1. C15H19NO5 (P-1, no. 2): r2SCAN+rVV10 computed band gap Eg 2.47 eV
2. Ba5TaN5 (Pbcm, no. 57): HSE06 hybrid DFT computed band gap Eg 1.91 eV